First-principles data

compound, symmetry, theory, single-crystal elastic constant C44 [GPa], single-crystal elastic constant C55 [GPa], single-crystal elastic constant C66 [GPa]
FeNi6Pt5 intermetallic, Immm, DFT (r2SCAN), 120, 87.5, 123